Computed values

With r2SCAN+D4, we obtain for the (11-26) surface plane of gallium(III) sulfide (space group R-3m) (remark: perhaps lowered by a distortion) an E_surf of 0.34 J m-2.
With r2SCAN, we obtain for the (110) surface plane of Na2SiP2 (space group Ibam) an E_surf of 0.45 J m-2.
Calculations on the (001) surface plane of CaNi2As2 (space group I4/mmm) (without spin polarization) with r2SCAN+rVV10 yield an E_surf of 1.08 J m-2.
With r2SCAN, we obtain for the (116) surface plane of ordered Ta0.125Nb0.875 (space group I4/mmm) an E_surf of 2.37 J m-2.
With r2SCAN, we obtain for the (112) surface plane of Ba24MnSi7O40 (space group I-4m2) an E_surf of 1.93 J m-2.
With r2SCAN, we obtain for the (021) surface of MgHf3N (space group Cmcm) an E_surf of 1.85 J m-2.
Calculations on the (221) surface plane of CoRu2B2 (space group P4/mbm) with r2SCAN yield an E_surf of 2.65 J m-2.
With r2SCAN, we obtain for the (331) surface plane of Ta2MnOs (space group Fm-3m) an E_surf of 2.74 J m-2.
With r2SCAN, we obtain for the (100) surface plane of Ba4Ag4Si2Te9 (space group Pbam) an E_surf of 0.34 J m-2.
Calculations on the (103) surface plane of Ti2Cu (space group I4/mmm) with r2SCAN yield an E_surf of 2.09 J m-2.
With r2SCAN+rVV10, we obtain for the (201) surface plane of GdSb2 (space group Cmce) an E_surf of 0.85 J m-2.
Calculations on the (100) surface of HfIn (space group P4/mmm) with r2SCAN+rVV10 yield an E_surf of 1.79 J m-2.
With r2SCAN+rVV10, we obtain for the (110) surface plane of ordered ZnTe0.25Se0.75 (space group P-43m) an E_surf of 0.50 J m-2.
With r2SCAN+rVV10, we obtain for the (110) surface plane of CuBe2GaTe4 (space group I-42m) an E_surf of 0.53 J m-2.
Calculations on the (120) surface plane of orthorhombic calcium titanate with r2SCAN yield an E_surf of 1.26 J m-2.
With r2SCAN, we obtain for the (112) surface plane of Y3Al4 (space group Immm) an E_surf of 1.15 J m-2.
Calculations on the (110) surface plane of AgCuZnSiTe4 (space group I-4) with r2SCAN+rVV10 yield an E_surf of 0.59 J m-2.
Calculations on the (12-3) surface plane of Ag2GaAlO4 (space group P2/c) with r2SCAN yield an E_surf of 1.16 J m-2.
Calculations on the (110) surface plane of KCd4Ga5S12 (space group P1) with r2SCAN+rVV10 yield an E_surf of 0.62 J m-2.
With r2SCAN, we obtain for the (311) surface plane of ScNi4Au (space group F-43m) an E_surf of 2.03 J m-2.
With r2SCAN, we obtain for the (151) surface plane of TiGeSi (space group Cmcm) an E_surf of 1.31 J m-2.
With PBEsol, we obtain for the (11-22) surface plane of Ti5Si3C (space group P6_3/mcm) an E_surf of 2.37 J m-2.
Calculations on the (101) surface plane of Ba2AuScO4 (space group P4/mmm) with r2SCAN yield an E_surf of 0.88 J m-2.
Calculations on the (110) surface plane of ordered Mg0.75Zn0.25S (space group P-43m) with r2SCAN+rVV10 yield an E_surf of 0.74 J m-2.